Computed values

Q: What does r²SCAN give for migration of the F interstitial in Ir1 Si1 (Pnma) (at rest F takes a site of Si and pushes that atom out) (remark: not checked against measurements; one hop wasn't confirmed by a DFT saddle, so a barrier may be higher)?
A: The 3D migration energy barrier Em without zero-point correction is 1.36 eV and the ZPE-corrected migration barrier for 3D diffusion is 1.33 eV.

Task: estimate the r2SCAN+rVV10 on rescaled r2SCAN geometries result for Cl migration by the interstitial mechanism in HfB2 (P6/mmm) (remark: not checked against measurements).
Answer: 3D migration energy barrier Em without zero-point correction 1.08 eV and Em for 3D diffusion (incl. r2SCAN ZPE) 1.05 eV

Q: What does r²SCAN give for migration of the He interstitial in N1 Zr1 (Fm-3m) (remark: not checked against measurements)?
A: The 3D migration energy barrier Em without zero-point correction is 1.05 eV and the ZPE-corrected migration barrier for 3D diffusion is 1.03 eV.